formula & space group & system & theory & remark & result \\
\hline
m-zirconium dioxide & - & Ga–Ga defect pair (GaZr–GaZr), charge -2, atom: O with 1 Ga at 1.96 Å and 2 Zr at 2.14 to 2.17 Å, 2.0 Å from the defect & r²SCAN ΔSCF & such values missed their lab check & oxygen 1s core-electron binding energy minus its value at the same site in the defect-free lattice -0.79 eV; ΔE$_{B}$(O 1s) relative to the perfect-crystal O site average -0.57 eV; O 1s initial-state CLS vs. the equivalent site in defect-free bulk -0.69 eV; screening contribution to the O 1s binding-energy shift with respect to the corresponding site in the pristine crystal -0.10 eV \\
a-InGaZnO (In:Ga:Zn = 1:3:6) & - & O atom (of a hydroxyl; neighbours Zn at 2.01 Å (which has 5 O), Ga at 2.06 Å (6 O); H at 0.967 Å; 0.97 Å from the defect) at interstitial H (charge -1; as a hydroxyl; nearest metals Zn at 2.5 Å, Ga at 2.5 Å, Zn at 2.5 Å, Ga at 2.7 Å and Zn at 3.0 Å) & r²SCAN ΔSCF & a learned potential made the glass; metals trap two of the electrons, and in HSE06 such forms are almost never as stable as charge +1; includes a lasting rearrangement of the glass; without the cell's charged background, about 0.2 eV higher per unit of positive charge & oxygen 1s core-level binding energy minus its mean value in the film without defects 0.61 eV \\
bilayer of a-Al$_{2}$O$_{3}$ on top of a-In$_{3}$GaZn$_{2}$O$_{8}$ & - & O atom (bonded to 1 Ga at 1.84 Å and 2 In at 2.15 to 2.18 Å; 5.1 Å from the defect's centre; 1.3 Å into the amorphous In3GaZn2O8 from the interface) at an O vacancy (charge 0; 1.1 Å into the amorphous In3GaZn2O8 from the interface) in a stack & PBEsol ΔSCF on HSE06 geometries & atoms' shifts narrowly missed their lab check; one small model of the interface; includes a wider rearrangement of the stack; atoms move off their sites & defect-induced shift in the O 1s binding energy of the same atom -0.02 eV; initial-state contribution to the O 1s core-level shift relative to the same atom without the defect -0.07 eV; final-state relaxation contribution to the O 1s BE shift vs. the same atom with no defect 0.05 eV \\
amorphous In-Ga-Zn oxide (In:Ga:Zn = 2:1:2) & - & O atom (neighbours Zn at 1.95 Å (which has 4 O), Ga at 2.07 Å (5 O), In at 2.21 Å (6 O), In at 2.29 Å (6 O); 3.53 Å from the defect) at an O vacancy holding one H (charge +1; as H on metal; the missing O was bonded to 2 Ga and 1 Zn; nearest metals Ga at 1.7 Å, Zn at 2.1 Å, Ga at 2.8 Å, Zn at 2.9 Å and In at 3.4 Å) & HSE06 ΔSCF on r²SCAN geometries & not checked against measurements; a learned potential made the glass; includes a lasting rearrangement of the glass; without the cell's charged background, about 0.2 eV higher per unit of positive charge & oxygen 1s core-level binding energy minus its mean value in the film without defects 0.14 eV \\
amorphous Ga-Zn oxide (Ga:Zn = 2:1) & - & O atom (neighbours Ga at 1.85 Å (which has 4 O), Zn at 1.91 Å (5 O), Zn at 1.96 Å (4 O); 2.95 Å from the defect) at interstitial H (charge -1; as H on metal; nearest metals Ga at 1.7 Å, Zn at 1.8 Å, Ga at 2.2 Å, Zn at 3.0 Å and Ga at 3.1 Å) & HSE06 ΔSCF on r²SCAN geometries & not checked against measurements; a learned potential made the glass; usually not the lowest form at this charge; without the cell's charged background, about 0.2 eV higher per unit of positive charge & oxygen 1s core-level binding energy minus its mean value in the film without defects -0.80 eV \\
a-InGaZnO (In:Ga:Zn = 2:3:1) & - & O atom (neighbours Ga at 1.81 Å (which has 3 O), Zn at 1.95 Å (4 O), In at 2.14 Å (5 O); 1.96 Å from the defect) at an O vacancy holding one H (charge +1; as H on metal; the missing O was bonded to 1 In, 2 Ga and 1 Zn; nearest metals Ga at 1.8 Å, Zn at 2.2 Å, In at 2.4 Å, Ga at 3.1 Å and Zn at 3.5 Å) & r²SCAN ΔSCF & not checked against measurements; a learned potential made the glass; includes a lasting rearrangement of the glass; without the cell's charged background, about 0.2 eV higher per unit of positive charge & oxygen 1s core-level binding energy minus its mean value in the film without defects -0.21 eV \\
amorphous InGaO_x (In/Ga = 3/1) & - & O atom (neighbours In at 2.11 Å (which has 5 O), In at 2.14 Å (5 O), In at 2.25 Å (5 O), In at 2.55 Å (5 O); 2.35 Å from the defect) at an O vacancy (charge +2; the missing O was bonded to 3 In; nearest metals In at 2.2 Å, In at 2.3 Å, In at 2.4 Å, Ga at 3.6 Å and Ga at 3.8 Å) & LAK ΔSCF on r²SCAN geometries & not checked against measurements; a learned potential made the glass; includes a lasting rearrangement of the glass; without the cell's charged background, about 0.2 eV higher per unit of positive charge & oxygen 1s core-level binding energy minus its mean value in the film without defects 0.72 eV \\
monoclinic hafnia & P2$_{1}$/c, no. 14 & Os substituting for Hf (OsHf), charge -2, atom: O with 3 Hf at 2.06 to 2.11 Å, 2.9 Å from the defect & PBEsol ΔSCF on r²SCAN geometries & such values missed their lab check & oxygen 1s core-electron binding energy minus its value at the same site in the defect-free lattice -1.06 eV; ΔE$_{B}$(O 1s) relative to the perfect-crystal O site average -0.82 eV \\
non-crystalline Ga$_{2}$O$_{3}$ & - & O atom (neighbours Ga at 1.85 Å (which has 4 O), Ga at 1.89 Å (4 O), Ga at 2.07 Å (5 O); 2.68 Å from the defect) at interstitial H (charge -1; as H on metal; nearest metals Ga at 1.6 Å, Ga at 2.3 Å, Ga at 3.0 Å, Ga at 3.1 Å and Ga at 3.2 Å) & LAK ΔSCF on r²SCAN geometries & not checked against measurements; a learned potential made the glass; usually not the lowest form at this charge; without the cell's charged background, about 0.2 eV higher per unit of positive charge & oxygen 1s core-level binding energy minus its mean value in the film without defects -0.28 eV \\
monoclinic HfO2(010) between TiN(001) electrodes with 7.5 more O per nm² & - & added O atom (bonded to 4 Ti at 2.01 to 2.31 Å; 0.3 Å into the electrode from the electrode's outer plane) at O on N's site (0.3 Å into the electrode from the electrode's outer plane) in a stack & LAK ΔSCF on r²SCAN geometries & atoms' shifts narrowly missed their lab check; one small model of the interface; the shift's zero is unsure by a few tenths of an eV; includes this model's interface dipole & binding-energy shift of the O 1s photoelectron line from its mean position in defect-free m-HfO$_{2}$(010) at 3–5.5 Å from the metal -0.43 eV \\
amorphous InGaZnO$_{4}$ surface with OH at an areal density of 6.9 nm⁻² & - & O atom (in C2H6AlO; bonded to H and Al; accepting an H bond from O) of the adsorbed product of the step O-AlEt2* + H2O → O-AlEt(OH)* + C2H6 (earlier: AlEt3 monomer binds at O-H and loses Et as C2H6), coverage 0.86 per nm² & HSE06 ΔSCF on r²SCAN+rVV10 geometries & not checked against measurements; one small patch, and a learned potential made the glass; the surface is metastable, as it has a lower form; the product may have lower forms & O 1s chemical shift referenced to the oxygen atom bonded to 2 H in the free H$_{2}$O molecule -4.27 eV \\
bilayer of a-Al$_{2}$O$_{3}$ on top of a-InGa$_{3}$Zn$_{2}$O$_{8}$ & - & O atom (bonded to 1 S at 1.50 Å and 1 Zn at 2.04 Å with an angle of 128°; bonded to the added S; 1.5 Å into the amorphous InGa3Zn2O8 from the interface) at an O vacancy with added S (charge +6; 0.3 Å into the amorphous InGa3Zn2O8 from the interface) in a stack & PBEsol ΔSCF on HSE06 geometries & atoms' shifts narrowly missed their lab check; one small model of the interface; includes a wider rearrangement of the stack; an unsure alignment; atoms move off their sites; the passivant doesn't stay bonded at the defect & ΔBE(O 1s) vs. the interior mean of defect-free amorphous InGa$_{3}$Zn$_{2}$O$_{8}$ 1.84 eV; initial-state (IS) core-level shift ΔE$_{IS}$ of O 1s, with the mean binding energy inside the defect-free amorphous InGa$_{3}$Zn$_{2}$O$_{8}$ taken as zero 1.35 eV; screening contribution to the O 1s binding-energy shift with respect to the average inside the a-InGa$_{3}$Zn$_{2}$O$_{8}$ without the defect 0.49 eV \\
α-cristobalite SiO2(101) with 4.9 single silanols per nm² & - & O atom (in C2H6ClO3Si; bonded to O and Si) of the adsorbed product of the step O-SiMe2Cl* + O3 → O-SiMeCl(OOOMe)* (earlier: SiMe2Cl2 binds at O-H and loses Cl as HCl), coverage 0.61 per nm² & r²SCAN ΔSCF on r²SCAN+rVV10 geometries & not checked against measurements; the product may have lower forms; less sure, as electrons probably drifted into a level that the hole pulls down & O 1s binding energy shift relative to O bonded to O in gas-phase O$_{3}$ -2.95 eV; final-state contribution to the O 1s core-level shift relative to O bonded to O in gas-phase O$_{3}$ -1.72 eV \\
o-phase Hf$_{0.5}$Zr$_{0.5}$O$_{2}$(100) on an amorphous SiO$_{2}$ layer & - & O atom (bonded to 2 Si at 1.69 to 1.73 Å, 1 Zr at 2.47 Å and 1 Hf at 2.82 Å; 2.5 Å from the defect's centre; 0.3 Å into the amorphous SiO2 from the interface) at an O vacancy (charge +2; 0.4 Å into the orthorhombic Hf0.5Zr0.5O2 from the interface) in a stack & PBEsol ΔSCF on HSE06 geometries & atoms' shifts narrowly missed their lab check; one small model of the interface; the alloy is an ordered stand-in; includes this model's interface dipole & O 1s core-level binding energy shift, referenced to the mean line inside orthorhombic Hf$_{0.5}$Zr$_{0.5}$O$_{2}$ without the defect 2.71 eV; initial-state part of the O 1s CLS referenced to the defect-free o-Hf$_{0.5}$Zr$_{0.5}$O$_{2}$ mean line 1.75 eV; core-hole screening contribution to the O 1s BE shift, referenced to the average over interior sites of defect-free o-Hf$_{0.5}$Zr$_{0.5}$O$_{2}$ 0.96 eV \\
amorphous InZnO_x (In/Zn = 1/3) & - & hydroxyl's O at an O vacancy holding two H (charge +2) & HSE06 ΔSCF on r²SCAN geometries & a learned potential made the glass; without the cell's charged background, about 0.2 eV higher per unit of positive charge & average O 1s binding energy shift of 7 sites with respect to the O average in the defect-free film 1.76 eV; shift in O 1s core-electron binding energy (ΔCEBE) from the O average of the film without defects, minimum of 7 sites 1.34 eV; maximum ΔE$_{B}$(O 1s) over 7 sites, referenced to the mean for O in the defect-free film 2.19 eV \\
a-InGaZnO (In:Ga:Zn = 3:1:1) & - & O atom (neighbours In at 2.20 Å (which has 6 O), In at 2.22 Å (6 O), In at 2.23 Å (5 O), In at 2.28 Å (5 O); 2.51 Å from the defect) at interstitial H (charge -1; as H on metal; nearest metals In at 1.9 Å, In at 1.9 Å, Ga at 3.2 Å, Ga at 3.3 Å and Ga at 3.3 Å) & LAK ΔSCF on r²SCAN geometries & not checked against measurements; a learned potential made the glass; usually not the lowest form at this charge; without the cell's charged background, about 0.2 eV higher per unit of positive charge & oxygen 1s core-level binding energy minus its mean value in the film without defects -0.45 eV \\